Si: silicon with 1 C, 2 O and 1 H added, and 1 Si removed, structure 9dff39 by PBEsol => total energy change from the initial state -1.19 eV